{"compound": "Sn₂SiGeO₈", "space_group": "I-4m2, no. 119", "method": "DFT-PBEsol", "static dielectric constant κ": 14.6}
{"compound": "Mg₂In₂O₅", "space_group": "R3m, no. 160", "system": "+3% [0001] uniaxial strain", "method": "DD-r²SCANH", "calculated minimum direct energy gap [eV]": 4.342}
{"compound": "CdHg3Se3Te", "space_group": "Cm", "method": "DFT-r2SCAN", "mass per unit volume [g/cm3]": 7.251, "average distance from each atom to its closest neighbor [Å]": 2.686, "a-axis length [Å]": 16.41, "cell parameter along the b axis [Å]": 4.440, "unit-cell edge length c [Å]": 7.668, "interaxial angle β in the conventional cell [deg]": 117.8}
{"compound": "BaIrZn₃", "space_group": "I4mm, no. 107", "method": "DFT-r2SCAN", "mass per unit volume [g/cm3]": 8.014, "average distance from each atom to its closest neighbor [Å]": 2.653, "a-axis length [Å]": 4.704, "unit-cell edge length c [Å]": 9.845, "mean distance between the iridium site and the 5 closest atoms [Å]": 2.497}
{"compound": "MgCoB", "space_group": "P4/nmm, no. 129", "method": "DFT-r2SCAN", "ΔEf [eV per atom]": -0.17}
{"compound": "SbNbO₄", "space_group": "Cmc2₁, no. 36", "system": "under biaxial strain of -1.6% in the (001) plane", "method": "r²SCAN+SOC", "calculated bandgap energy [eV]": 2.52, "expt.": "unstrained SbNbO4 (Pna21): band gap 3.1 eV (powder)"}
{"compound": "Sr₄ZnAl", "space_group": "P4/mmm, no. 123", "method": "PET-OMat-S (machine-learned potential)", "mean atomic volume [Å^3/atom]": 38.1}
{"compound": "YRh₂Ga₃", "space_group": "P6/mmm, no. 191", "method": "DFT-HSE06", "calculated bandgap energy [eV]": 0.00}
{"compound": "In₂GaAsPSb", "space_group": "Cm, no. 8", "system": "shear strain of +3.38% between the [100] and [010] directions", "method": "mBJ", "calculated minimum direct energy gap [eV]": 0.509}
{"compound": "RhCu2Zn3", "space_group": "P4/mmm", "method": "MACE-MPA-0 (machine-learned potential)", "mean atomic volume [Å^3/atom]": 13.3}
{"compound": "TaTiN₂", "space_group": "P321, no. 150", "method": "DFT-r2SCAN", "DOS near EF (about ±0.4 eV) [states/eV per atom]": 0.373}
{"compound": "NbCo₂", "space_group": "Fd-3m, no. 227", "method": "DFT-HSE06", "calculated bandgap energy [eV]": 0.00, "expt.": "band gap 0 eV (MgCu2 type, a metal, no gap)"}
{"compound": "In3GaS4Te2", "space_group": "Cm", "method": "DFT-PBEsol", "remark": "without LO-TO splitting", "maximum zone-center phonon frequency (no LO-TO splitting) [1/cm]": 371}
{"compound": "Au₃VSe₄", "space_group": "P-43m, no. 215", "system": "under biaxial strain of +0.75% in the (110) plane", "method": "DFT-r2SCAN", "mean atomic volume [Å^3/atom]": 27.4}
{"compound": "LuSeF", "space_group": "P4/nmm, no. 129", "method": "DFT-PBEsol", "ΔEf [eV per atom]": -2.77}
{"compound": "Cu₂GaIn₃", "space_group": "P-4m2, no. 115", "method": "r²SCAN+rVV10", "calculated bandgap energy [eV]": 0.00}
{"compound": "NaBiF6", "space_group": "R-3", "method": "PBE0@PBE", "calculated bandgap energy [eV]": 6.07}
{"compound": "RbLi₂F₃", "space_group": "Immm, no. 71", "method": "DFT-PBEsol", "compression modulus [GPa]": 49}
{"compound": "LaPt₄Zn", "space_group": "F-43m, no. 216", "method": "DFT-PBEsol", "DOS near EF (about ±0.2 eV) [states/eV per atom]": 0.358, "polycrystalline shear modulus in the Voigt-Reuss-Hill approximation [GPa]": 47.02, "Young's modulus (Voigt–Reuss–Hill average) [GPa]": 129.6, "c11 [GPa]": 240.6, "c12 [GPa]": 145.3, "c44 [GPa]": 46.61}
{"compound": "InSnCu₄", "space_group": "F-43m, no. 216", "method": "vdW-DF2", "remark": "doubtful: it includes the strain energy of another functional's geometry", "ΔEf [eV per atom]": 0.23}
{"compound": "RuNiGe₂", "space_group": "P4/mmm, no. 123", "method": "MACE-MPA-0 (machine-learned potential)", "c44 [GPa]": 9.83, "Poisson's ratio (Voigt–Reuss–Hill average)": 0.436, "longitudinal wave speed cL in a polycrystal [km s⁻¹]": 4.677, "S-wave velocity of the polycrystalline material [km s⁻¹]": 1.572, "ΘD (elastic) [K]": 224.0}
{"compound": "gamma titanium aluminide", "system": "-1% [001] uniaxial strain", "method": "DFT-HSE06", "mean atomic volume [Å^3/atom]": 15.9}
{"compound": "RhSi2", "space_group": "I4/mcm", "method": "MS2", "calculated bandgap energy [eV]": 0.00}
{"compound": "silver aluminium selenide", "space_group": "P4₂/m, no. 84", "method": "DFT-r2SCAN", "ΔEf [eV per atom]": -0.67}
{"compound": "Cu₂HgSnSe₃Te", "space_group": "Cm, no. 8", "system": "under biaxial strain of -1% in the (010) plane", "method": "DFT-r2SCAN", "a-axis length [Å]": 8.356, "cell parameter along the b axis [Å]": 8.504, "unit-cell edge length c [Å]": 7.114, "mass per unit volume [g/cm3]": 6.539, "average distance from each atom to its closest neighbor [Å]": 2.486, "shortest Se–neighbor distance in the first coordination shell [Å]": 2.402}
{"compound": "Sr2Mn2OS2F2", "space_group": "I4/mmm", "method": "PBEsol+DMFT", "largest screened d-shell local moment in the paramagnetic phase [μ_B]": 4.783, "largest instantaneous d-electron local moment [μ_B]": 4.806}
{"compound": "Mg₃Cd₂HgTe₆", "space_group": "P3m1, no. 156", "method": "DFT-HSE06", "a-axis length [Å]": 4.612, "unit-cell edge length c [Å]": 22.51, "mass per unit volume [g/cm3]": 5.063, "average distance from each atom to its closest neighbor [Å]": 2.813}
{"compound": "BaSrAuGa", "space_group": "R3m, no. 160", "system": "in the unit cell of BaSrIrGa", "method": "vdW-DF3-opt1", "DOS near EF (about ±0.2 eV) [states/eV per atom]": 0.912, "average Fermi velocity [10⁵ m/s]": 2.870}
{"compound": "Ba₃SrSn₂S₈", "space_group": "C2, no. 5", "method": "rev-vdW-DF2", "ΔEf [eV per atom]": -1.58}
{"compound": "Ni₄LiSb", "space_group": "C2/m, no. 12", "method": "DFT-PBEsol", "ΘD (elastic) [K]": 412.3}
{"compound": "Cs₂LaBiS₄", "space_group": "P2/m, no. 10", "method": "DFT-HSE06", "calculated bandgap energy [eV]": 2.53}
{"compound": "NbS2F2", "space_group": "P-1", "system": "at 1 GPa", "method": "r²SCAN+D3(BJ)", "mean atomic volume [Å^3/atom]": 16.1}